First-principles data

* Rh2AgAuP4O16 (space group No. 12): MACE-MPA-0 (machine-learned potential) (remark: doubtful: the cell and its end members may not have kept one structure) energy of mixing from RhAgP2O8 and RhAuP2O8 in the C2/m structure -0.545 meV/atom